Calculated properties

According to r2SCAN meta-GGA, Ga on As's site next to Mg on Ga's site in zinc-blende GaAs (F-43m) (charge -1) (remark: such values missed their lab check; one k-point can split like atoms by about 0.3 eV) has an As 3d binding-energy shift from the defect-free crystal in the initial-state approximation (average of 3 atoms 3.3 Å from the defect center) of -0.58 eV and an As 3d binding-energy shift from the defect-free crystal in the initial-state approximation (average of 3 atoms 4.9 Å from the defect center) of -0.18 eV.